Simulation summary

When O in an interstitial position in zirconium boride in P6/mmm, hexagonal (additional low-lying site, O in 1-fold B coordination, offset by 1.29 Å from the nearest unrelaxed B position) is calculated with r²SCAN+rVV10 on rescaled r²SCAN geometries (remark: not checked against measurements), the ΔE without ZPE vs. the lowest-energy r2SCAN site (O next to 2 B) is 0.11 eV.
We ran PBEsol on rescaled r²SCAN geometries on interstitial Cl in Ta2C in P-3m1 (another low site, Cl takes a site of C and pushes that atom out, Cl next to 6 Ta and 1 C, host C displaced off the lattice sites, 0.22 Å from the nearest ideal C site) (remark: not checked against measurements; the lowest interstitial has a host atom off its site, which may take a high barrier to reach) and found that its energy relative to r2SCAN's most stable site (Cl next to 6 Ta, host C displaced off the lattice sites), without zero-point energy is 0.26 eV.
When I in an interstitial position in AlTiN2 in I41/amd, tetragonal (another low-energy site, I kicks out an N and takes its site, I next to 3 Al, 3 Ti and 11 N, host N displaced off lattice sites, 0.10 Å from the nearest ideal N site) is calculated with PBEsol on rescaled r²SCAN geometries (remark: not checked against measurements; the small cell strains the interstitial, raising its energy), the E − E_min(r2SCAN), E_min at the site with I next to 3 Al, 3 Ti, 11 N and host N displaced off the lattice sites, without ZPE is 0.10 eV.